Simulation summary

| compound | symmetry | functional | a [angstrom] | unit cell dimension b [angstrom] | lattice parameter c [angstrom] |
|---|---|---|---|---|---|
| MgSc2TaN4 | P2/m | DFT-r2SCAN | 5.397 | 3.127 | 5.407 |